Fe4RuZr5 (P4/mmm) by DFT-r2SCAN (remark: doubtful) => lowest zone-center optical phonon frequency (negative if imaginary) 30.21 cm-1
ordered InAs0.4Sb0.6 (R-3m) by MACE-MPA-0 (machine-learned potential) => lowest zone-center optical phonon frequency (negative if imaginary) 33.95 cm-1
cesium tin(IV) chloride (P-3m1) by PET-MAD-S 1.6+D3(BJ) (machine-learned potential) => lowest zone-center optical phonon frequency (negative if imaginary) 47.02 cm-1
Rh4Ni (Immm) by PET-OMat-S (machine-learned potential) => lowest zone-center optical phonon frequency (negative if imaginary) 113.8 cm-1
MoWSiGe3 (Cm) by MACE-MPA-0 (machine-learned potential) => lowest zone-center optical phonon frequency (negative if imaginary) 122.6 cm-1
Pd8Ag (I4/mmm) by EAM (force field) => lowest zone-center optical phonon frequency (negative if imaginary) 104.9 cm-1
Zn2ZrY (P4/mmm) by DFT-PBEsol => lowest zone-center optical phonon frequency (negative if imaginary) 118.0 cm-1
WVGeSi3 (Amm2) by MACE-MPA-0 (machine-learned potential) => lowest zone-center optical phonon frequency (negative if imaginary) 144.1 cm-1